DFT results

monoclinic Mg2Zn4Se2S3Te (Cm, no. 8) | DFT-r2SCAN | theoretical density: 4.148 g/cc | ⟨dNN⟩: 2.413 angstrom | unit-cell parameter a: 20.95 angstrom | lattice parameter b: 4.033 angstrom | cell parameter along the c axis: 6.949 angstrom | interaxial angle β in the conventional cell: 109.4 deg